Computed values

[LDA] LiMoOsAl in F-43m, -2.4% biaxial strain in the (001) plane: V/N = 13.2 Å³/atom
[OFR2] Sr₂Cu₂MgO₂S₂ in I4/mmm: V/N = 15.3 Å³/atom